Simulation summary

Q: What does transition-state theory with Eckart tunneling on ωB97M-V//ωB97X-D3(BJ) give for the gas-phase protonolysis of the In–Cp bond in CpIn by CH3OH, giving In(CH3O) + CpH (remark: this method missed its lab check on rates)?
A: The log10 of the rate constant in cm³ molecule⁻¹ s⁻¹ (100 °C, high-pressure limit) is -22.5, the log10 of the rate constant in cm³ molecule⁻¹ s⁻¹ (200 °C, high-pressure limit) is -20.6, the log10 of the rate constant in cm³ molecule⁻¹ s⁻¹ (300 °C, high-pressure limit) is -19.3 and the log10 of the rate constant in cm³ molecule⁻¹ s⁻¹ (400 °C, high-pressure limit) is -18.4.

Task: estimate the r²SCAN + T-matrix result for a C substitutional on Zr (C(Zr)) in monoclinic ZrO2 (#14) (charge state 0, optimized geometry with off-center C, similar to an interstitial-vacancy complex) (remark: not checked against measurements; the host's anharmonic force constants fit less well than usual).
Answer: lowest resonant phonon-scattering frequency (sharp or broad, from the scattering phase shifts) 5.5 THz

Q: What does harmonic transition-state theory on r²SCAN+rVV10//rev-vdW-DF2 give for the reaction CH2CCH* → CHCCH* + H* on Al/Ru-terminated RuAl(110) (remark: the same calculation in rev-vdW-DF2 missed its lab check on barriers; the slab's lower magnetic state isn't used)?
A: The log10 of the forward rate constant in s⁻¹ (200 °C) is 7.1, the log10 of the forward rate constant in s⁻¹ (300 °C) is 8.1, the log10 of the forward rate constant in s⁻¹ (400 °C) is 8.9 and the log10 of the backward rate constant in s⁻¹ (300 °C, per site at unit coverages) is 7.2.

Q: What does r²SCAN on HSE06 geometries give for Al on Y's site next to Ca on Y's site in cubic Y2O3 (Ia-3) (charge 0, spin 1/2, on the Y site with 6 O at a mean 2.28 Å and the Y site with 6 O at a mean 2.28 Å, about C1 symmetry, nucleus: Y with 6 O at 2.24 to 2.35 Å, 5.0 Å from the atom with the most spin) (remark: a lower, rearranged state exists)?
A: The net spin on the atom (in its Voronoi cell) is 0.002 electrons.

Task: estimate the rev-vdW-DF2 result for ScCp3 adsorbed on Al/Sc-terminated Al3Sc(111) precovered with 10.3 Sc per nm² (2.03 nm² of surface per periodic cell) (remark: an adsorbed state may be short-lived; it may split as it lands).
Answer: longest C-H bond length within the adsorbate 1.23 Å

Task: estimate the HSE06 on r²SCAN geometries result for an O atom (bonded to 1 In and 3 Zn; 2.76 Å from the defect) at an O vacancy (charge 0; the missing O was bonded to 3 In and 2 Zn; nearest metals In at 1.5 Å, In at 2.3 Å, In at 2.4 Å, Zn at 2.4 Å and Zn at 2.5 Å) in amorphous In-Ga-Zn-O (In:Ga:Zn = 4:1:1) (remark: such values missed their lab check; a learned potential made the glass).
Answer: quadrupole coupling C_Q of ¹⁷O 2.54 MHz

Task: estimate the LAK on r²SCAN geometries result for an In atom (bonded to 5 O and 1 H; to 6 O without the defect; 1.98 Å from the defect) at an O vacancy holding one H (charge -1; as H on metal; the missing O was bonded to 2 In, 1 Ga and 1 Zn; nearest metals Zn at 1.9 Å, In at 2.3 Å, In at 2.3 Å, Ga at 2.5 Å and In at 3.4 Å) in amorphous In-Ga-Zn-O (In:Ga:Zn = 1:2:1) (remark: such values missed their lab check, which had only other elements; a learned potential made the glass; it may ionize in a larger cell; metals trap two of the electrons, and in HSE06 such forms are almost never as stable as charge +1).
Answer: quadrupole coupling C_Q of ¹¹⁵In 211 MHz

Q: What does rev-vdW-DF2 give for adsorbed H2O on Mo(321) with preadsorbed N(CH3)2 at 3.6 per nm² (1.11 nm² of surface per periodic cell)?
A: The shortest bond from adsorbate O to surface Mo is 2.41 Å and the longest O-H bond length within the adsorbate is 1.00 Å.

Task: estimate the r²SCAN+rVV10 result for GaInSe3 quintuple layer of α-In2Se3 type (Se-In-Se-Ga-Se from the top) (coherent P reversal, clamped lattice, initial state: fourfold metal bottom, sixfold top, s = path length in all-atom coordinates, polar form = fourfold metal below) (remark: not checked against measurements).
Answer: height of the middle anion above the metals' mean at s = 2.35 Å -0.06 Å, height of the middle anion above the metals' mean at s = 2.73 Å -0.18 Å, height of the middle anion above the metals' mean at s = 3.01 Å -0.27 Å, height of the middle anion above the metals' mean at s = 3.46 Å -0.37 Å, height of the middle anion above the metals' mean at s = 3.75 Å -0.42 Å and height of the middle anion above the metals' mean at s = 4.13 Å -0.46 Å

Q: What does harmonic transition-state theory on RPBE//rev-vdW-DF2 give for the surface reaction Ni(cyclo[CCHCHCHCH])(ads) → Ni(ads) + cyclo[CCHCHCHCH](ads) on NiAl(100) (Al termination) (remark: the saddle has no imaginary mode on a rigid slab)?
A: The log10 of the forward rate constant in s⁻¹ (200 °C) is 9.5, the log10 of the forward rate constant in s⁻¹ (300 °C) is 10.2, the log10 of the forward rate constant in s⁻¹ (400 °C) is 10.7 and the log10 of the backward rate constant in s⁻¹ (300 °C, per site at unit coverages) is 9.4.

Task: estimate the HSE06 band edges on the r²SCAN+rVV10 line-up result for a zero-bias junction of FE Hf0.5Zr0.5O2(001) (Pca2_1) with Ti-terminated TiN(111) on both sides (single-domain ordered-alloy slab with 8 cation planes, rock-salt-structured TiN strained to match it, abrupt contacts, P = 0 for cubic fluorite) (remark: this method missed its lab check; the film became distorted at an interface).
Answer: electron barrier (interface that the polarization points toward) 0.81 eV

Q: What does LAK on r²SCAN geometries give for an O atom (bonded to 2 In and 1 Ga; 2.76 Å from the defect) at an O vacancy (charge 0; the missing O was bonded to 1 In and 2 Ga; nearest metals Ga at 1.7 Å, In at 1.8 Å, Ga at 2.4 Å, Ga at 3.4 Å and Ga at 3.4 Å) in non-crystalline In-Ga oxide of metal composition In:Ga = 1:2 (remark: such values missed their lab check; a learned potential made the glass; it may ionize in a larger cell)?
A: The quadrupole coupling C_Q of ¹⁷O is 4.06 MHz.

Task: estimate the r²SCAN+rVV10//rev-vdW-DF2 result for SiH2Cl2(ads) → SiH2Cl(ads) + Cl(ads) on C54 TiSi2(111) (Si termination, C6H6 precoverage 1.7 nm⁻²) (1.82 nm² of surface per periodic cell) (remark: not checked against measurements; it may split as it lands).
Answer: reaction energy (each species adsorbed separately) -0.31 eV

Task: estimate the ωB97M-V//ωB97X-D3(BJ) result for the gas-phase dissociation Ge(dmae)2 → Ge(dmae) + dmae (dmae: 2-dimethylaminoethoxo) (remark: not checked against measurements).
Answer: bond dissociation energy at 0 K 4.14 eV

Task: estimate the r²SCAN molecular dynamics result for the recoil ejection of Br from the surface of non-crystalline Al2O3 with OH, rearranged, then with 0.9 bromine per nm² replacing OH (individual trajectory of bromine recoiling perpendicularly outward from 0.55 Å below the slab's highest atom, initial kinetic energy 6.992 eV, 1 Br–Al bond to the surface, 0 K, 1.11 nm² cell) (remark: the fragment may still share charge with the slab where its flight was stopped; a learned potential made the glass).
Answer: kinetic energy of the Br along the normal (at 113.8 fs) 2.33 eV and kinetic energy of the Br along the normal (at 134.8 fs) 2.08 eV

Q: What does r²SCAN on r²SCAN+rVV10 geometries give for a C atom (in C6H18N3Sn; bonded to 3 H and N; one of 6 alike) of the adsorbed product of the step Ge-H* + Sn(NMe2)4 → Ge-Sn(NMe2)3* + HNMe2 on Ge(100)-(2×1), with one H on each dimer atom (coverage 0.78 per nm²) (remark: the product may have lower forms)?
A: The Bader charge of C (ground state) is 0.38 e, the Bader charge of C (with the core hole, counting its charge) is -0.74 e, the adsorbate's gain of Bader electrons with the core hole (which overstates the charge transfer) is 0.20 and the range of the initial-state C 1s shifts over the like atoms (highest less lowest) is 0.13 eV.

Task: estimate the DFT-r2SCAN result for a Ga dangling bond (backed by two As and one O) with added NH2 near the interface of Al2O3 on Ga-terminated GaAs(001) (interface 1 (cation-terminated upper (001) face of GaAs under Al2O3), 0.7 Å into GaAs) (remark: one site in one model; the passivant also bonds to other atoms; this method missed its lab check).
Answer: N-H bond length (charge state 0) 1.017 Å, harmonic N-H stretch wavenumber (charge state 0) 3462 cm-1, anharmonic N-H stretch wavenumber (charge state 0) 3305 cm-1, harmonic N-D stretch wavenumber (charge state 0) 2529 cm-1 and anharmonic N-D stretch wavenumber (charge state 0) 2445 cm-1

Q: What does r²SCAN ΔSCF on r²SCAN+rVV10 geometries give for a Cl atom (bonded to Ta; Cl-Ta 2.25 Å; one of 2 alike) of intact adsorbed TaCl5 on clean (100) surface of silicon with p(2×2) ordering of buckled dimers (adsorbate coverage of 0.85 per nm²) (remark: not checked against measurements; partly dissociated, with a bond stretched by over 18%; at best metastable, as a reacted form is lower; less sure, as electrons probably drifted into a level that the hole pulls down)?
A: The core-level Cl 2p3/2 binding-energy shift (relative to Cl bonded to Ta in gaseous TaCl5, a mean over 5 such atoms) is -1.29 eV and the final-state (screening) part of the Cl 2p3/2 shift (relative to Cl bonded to Ta in gaseous TaCl5, a mean over 5 such atoms) is -2.07 eV.

Q: What does HSE06 + transition-state theory with a kT/h prefactor give for an As dangling bond (backed by one As, one Ga and one In) near the interface of Al2O3 on As-terminated In0.5Ga0.5As(001) (1.4 Å into the In0.5Ga0.5As from interface 2, the lower As-terminated (001) face of In0.5Ga0.5As against Al2O3, total charge 0, reaction: among the atoms of As-H + HF, a step that breaks As-H, As-H and Al-F and forms As-F and H-H) (remark: one path at one site in one model; a more direct path may be much lower; an end point may not be fully relaxed; more than one step, with one saddle converged; not checked against measurements)?
A: The log10 of the zero-point-corrected forward rate per second (at 125 °C) is -15.3 and the log10 of the zero-point-corrected forward rate per second (at 400 °C) is -3.5.

Q: What does DFT-HSE06 give for a C vacancy near the interface of SiO2 on the (1-100) face of 4H-SiC (in 4H-SiC, 3.8 Å from interface 2, site coordinated by 4 Si) (remark: one site in one model; this method missed its lab check)?
A: The transition level above valence band of amorphous SiO2 (+1/0) is 4.03 eV, the transition level below conduction band of amorphous SiO2 (+1/0) is 3.44 eV, the transition level above valence band of 4H-SiC (0/-1) is 2.69 eV, the transition level below conduction band of 4H-SiC (0/-1) is 0.44 eV, the transition level above valence band of amorphous SiO2 (0/-1) is 5.18 eV and the transition level below conduction band of amorphous SiO2 (0/-1) is 2.29 eV.

Task: estimate the PBE0-D3(BJ)//ωB97X-D3(BJ) result for the reaction Rh(CH2CHCH2)3(g) + Si2Cl6(g) → Rh(CH2CHCH2)2(SiCl3)(g) + SiCl3CH2CHCH2(g) (remark: not checked against measurements; part of the path wasn't followed, so the barrier may be higher).
Answer: activation enthalpy at 298 K (from separated reactants, singlet path) 117.6 kJ/mol

Task: estimate the HSE06 ΔSCF on r²SCAN+rVV10 geometries result for an N atom (in C10H30N5Ta; bonded to 2 C and Ta; one of 3 alike) of reacted Ta(NMe2)5 (split into C8H24N4Ta (on Ga and O) and C2H6N (on Ga)) on clean surface of InGaZnO4 in the amorphous phase (adsorbate coverage of 0.86 per nm²) (remark: not checked against measurements; one small patch, and a learned potential made the glass; other products may be lower).
Answer: core-level N 1s binding-energy shift (relative to N bonded to 2 C and Ta in gaseous Ta(NMe2)5, a mean over 5 such atoms) 0.99 eV

Task: estimate the DFT-r2SCAN result for a free-standing 0.57 nm diameter [100] nanowire of W2N (I41/amd) (9 atoms per repeat, as W6N3) (remark: partly reconstructed from the ideal cut; magnetic here, unlike the bulk, perhaps spuriously).
Answer: mean change in bond length on relaxing from the ideal cut 3.5 % and largest distance between nuclei across the wire 4.5 Å

Q: What does HSE06-D3(BJ) on r²SCAN+rVV10 geometries give for a two-layer ZrSSe on ZrS2 heterostructure in the AbC CaB stacking, with Se-Zr-S sequence from the bottom in the top layer (atomic planes listed from the bottom, A/B/C for anions, layers strained to share one in-plane unit cell) (remark: not checked against measurements)?
A: The electrostatic potential step (vacuum above minus below) is 50.7 mV.